We ran r2SCAN+D3(BJ)-ATM on an isolated sheet of ordered WSe1.5Te0.5 in P2/m (2 layers) and found that its effective mass of electrons is 0.49 m_e.
We ran r²SCAN on a neutral iodine self-interstitial in AgCu2I4 in P-42m (28-atom cell) and found that its density of states within about 0.4 eV of the Fermi energy is 0.736 states/eV per atom.
When the (010) CuHgIS surface in Pna21 (12.5 Å film) is calculated with HSE, the surface energy per unit area is 0.21 J m⁻².
When cubic TiS2 in Fd-3m is calculated with r²SCAN, the bulk elastic modulus is 54 GPa. In the lab, TiS2 (P-3m1) shows a bulk modulus of 45.9 GPa.
We ran r²SCAN on CoIr2Cu3Al3 in Fmm2 and found that its average distance from Ir to its 8 nearest neighbors is 2.561 Å.
When the (100) surface of GdRu4Sn6 in I-42m (10.2 Å film) is calculated with HISS, the calculated band-gap energy is 0.00 eV.
When a vanadium dopant on a cadmium site in Cd2HgTe3 in C2 (25% V) is calculated with GGA-PBEsol, the average distance from the dopant site to its 4 nearest neighbors is 2.785 Å and the ΔV_atom/V_atom is -6.829 %.
We ran PET-OMat-S (machine-learned potential) on Ge6Mg5O18Pb in P1 (close pair) and found that its pairwise interaction energy ΔE_int (positive = repulsive) is -0.978 eV.
We ran r²SCAN on CuIn4 in P4/nbm (remark: doubtful) and found that its bulk elastic modulus is 52 GPa.
When Sc4RuZn in P4/mmm is calculated with SevenNet-0 (machine-learned potential) (remark: doubtful: it relaxed to a cell whose proportions differ from the given one's by over 8%), the elastic tensor component C11 is 100.7 GPa, the elastic tensor component C12 is 76.18 GPa, the elastic tensor component C13 is 62.76 GPa, the elastic tensor component C33 is 63.44 GPa and the elastic tensor component C44 is -13.35 GPa.
We ran v2-sregTM on Co4CrGa3 in P4/mmm and found that its density of states within about 0.4 eV of the Fermi energy is 0.549 states/eV per atom and its maximum local spin moment is 1.575 μ_B.
When a neutral aluminum vacancy (next to 2 N) in Al2Ga2NP3 in P1 (32-atom cell, from the pure elements) is calculated with GGA-PBEsol, the formation energy is 3.98 eV.